## rhombohedral InGa4Al2As7 (space group R3m), with the lattice vectors of InGa4Al2P7
PBE0+SOC results
calculated band gap: 2.0 eV

## Ta4Cr (space group R-3m), on the lattice of V4Cr
vdW-DF3-opt1 results
calculated band gap: 0.0 eV

## orthorhombic barium carbonate (space group Ama2), with the lattice vectors of SrCO3
DFT (LDA) results
remark: doubtful: a control may not isolate what it is meant to, or may not be quite as described
calculated band gap: 4.2 eV

## cubic Be3ZnSe4 (space group P-43m)
M05-2X results
calculated band gap: 5.7 eV

## monoclinic MgCdHg2S4 (space group Cm)
DFT (PBEsol) results
calculated band gap: 0.4 eV

## MgSrCu2 (space group P63/mmc)
HISS results
calculated band gap: 0.0 eV

## Rb3CuI2 (space group Immm), +1.5% biaxial strain in the (001) plane
DD-RSH-CAM results
calculated band gap: 3.7 eV

## B19 TiPd, -1.2% isotropic strain within the (100) plane
hybrid DFT (HSE06) results
calculated band gap: 0.0 eV

## rhombohedral Na2YAgBr6 (space group R3)
DFT (PBEsol) results
calculated band gap: 3.1 eV

## tetragonal CoGa2Se4 (space group I-42m), -0.75% isotropic strain within the (001) plane
hybrid DFT (HSE06) results
calculated band gap: 2.4 eV

## triclinic K2SnSe3 (space group P-1), -1.5% isotropic strain within the (001) plane
RS-DDH results
calculated band gap: 3.2 eV

## trigonal CdHg4Zn3Te8 (space group P3m1)
DFT (PBEsol) results
calculated band gap: 0.0 eV